Simulation summary

According to DD-r2SCANH with spin-orbit coupling, Hf₇ZrO₁₆ (I4̄m2) has a theoretical electronic band gap of 7.0 eV.
According to DFT-r2SCAN, Ca3SbN (Pm-3m) has a net magnetization of 0.0 μ_B/atom.